reaction Zr(cyclo[CCHCHCHCH])Cl3* → ZrCl3* + cyclo[CCHCHCHCH]* on Al-terminated D023-ZrAl3(110); r²SCAN+rVV10//rev-vdW-DF2 (remark: this method puts whole depositions too far uphill); reaction energy for separately adsorbed reactants and products: 1.18 eV
S-site-doped 2H-MoS2 (P63/mmc) with an atomic ratio Br/(S + Br) of 1.56% (5.8×10²⁰ cm⁻³), bulk layered crystal, periodic array of neutral dopants, at the undoped r2SCAN+rVV10 lattice, site symmetry m, no spin-orbit coupling; TASK on r²SCAN+rVV10 geometries (remark: not checked against measurements; another form is close in energy, and other methods may prefer it); change in VBM energy due to doping, with the host atom cores as reference: -0.010 eV; spectral weight retained by the valence band edge: 99 %; bromine character of the valence band edge: 0.2 %; minority-minus-majority spin splitting of the valence band maximum (VBM): 0.021 eV; E_C(doped) − E_C(undoped) with the host cores aligned: -0.020 eV; conduction-band-edge spectral weight after doping: 70 %
Ga–P bond oxidation in Ga(OH)2(H2O)-PH2 (GaP model cluster) by aqueous HO2⁻, 3 further explicit waters, etchant at 1 mol/L, multistep oxidation; ωB97M-V/C-PCM//B3LYP-D4 (remark: this method missed its lab check; probably too high, as this functional overestimates saddles with a long O-O bond; includes the metal's uptake of water; the metal may hold too few waters); ΔG_TS1 relative to infinitely separated reactants (P-O made, O-O broken, 2 H transferred), 25 °C: 50.2 kJ/mol
amorphous oxide of In and Zn in the atomic ratio 1:3, Zn atom (bonded to 4 O; 3.45 Å from the defect) at an O vacancy (charge 0; the missing O was bonded to 2 In and 1 Zn; nearest metals Zn at 1.2 Å, In at 1.9 Å, In at 2.1 Å, Zn at 3.2 Å and Zn at 3.4 Å); r2SCAN meta-GGA (remark: not checked against measurements; a learned potential made the glass; with the core hole its sign may differ); initial-state Zn 1s core-level shift (CLS) from the mean Zn binding energy in the defect-free film: -0.12 eV; Zn 1s binding energy shift without final-state effects, relative to the same atom in the absence of the defect: 0.02 eV
S-site-doped 2H-WS2 (P63/mmc) with an atomic ratio I/(S + I) of 2.08% (7.7×10²⁰ cm⁻³), bulk layered crystal, periodic array of neutral dopants, at the undoped r2SCAN+rVV10 lattice, no spin-orbit coupling; TASK on r²SCAN+rVV10 geometries (remark: not checked against measurements; its carriers are neither clearly free nor bound); calculated Δ(E_C − E_V) on doping for the host-like band edges: -0.096 eV
MgF2 (110) surface, ligand transfer F* + SiBr4 → Br* + SiFBr3, which hands Br to a top Mg atom (originally bonded to 5 F), 1.58 nm² cell; r²SCAN+rVV10 (remark: not checked against measurements); energy of the deepest well located, relative to the separated reactants: -1.17 eV
hydroxylated α-quartz SiO2(10-10) with 7.6 vicinal silanols nm⁻², etch step (*O)Si(OH)3 + H2O(g) → *OH + Si(OH)4(g) (H2O breaking the last Si-O back bond, with a neighbouring group of the surface as the proton's relay; once the site has reacted with 2 H2O), 1.31 nm² cell; HSE06-D3(BJ)//r²SCAN+rVV10; calculated band gap of the thin slab before the reaction step, including surface states: 7.48 eV; slab valence band maximum (VBM) including surface states, relative to vacuum, before reaction: -8.95 eV; vacuum-aligned LUMO level of the starting slab: -1.46 eV; calculated E_g of the thin slab at the TS, surface states included: 6.68 eV; calculated E_g (thin slab with surface states, after the step, any gaseous product desorbed): 7.42 eV; highest occupied energy level of the slab relative to vacuum after the reaction step and removal of any gaseous product: -9.48 eV
c-indium(III) oxide, defect pair of an In monovacancy and substitutional Zn on the In site (V_In–Zn_In), on the In site with 6 O neighbours at a mean 2.18 Å and the In site with 6 O neighbours at a mean 2.19 Å, net spin 3 μB at charge +1 and 2 μB at charge 0; DD-r²SCAN (remark: the same atoms are lower as another defect; the spin is unsure; such values missed their lab check); relaxation energy in charge state +1, from the equilibrium geometry of charge state 0: 1.01 eV; dimensionless Huang–Rhys coupling constant S for the defect relaxing in charge state +1 from its charge 0 geometry: 32; energy of the effective phonon mode at charge +1, 1D configuration coordinate for the +1/0 transition: 27 meV; relaxation energy in charge state 0, from the equilibrium geometry of charge state +1: 1.17 eV; dimensionless Huang–Rhys coupling constant S for the defect relaxing in charge state 0 from its charge +1 geometry: 34; energy of the effective phonon mode at charge 0, 1D configuration coordinate for the +1/0 transition: 31 meV